DFT results

Crystal; Symmetry; System; Method; Result
K2BaIrO5; Immm, orthorhombic; under 4 GPa; CHGNet 0.3.0 (machine-learned potential); average volume per atom 15.7 Å³ per atom
Ag2HgSiSe2Te2; Pm, monoclinic; under uniaxial strain of -3.6% in the [001] direction; HSE06; computed lowest direct band-gap energy E_dir 0.572 eV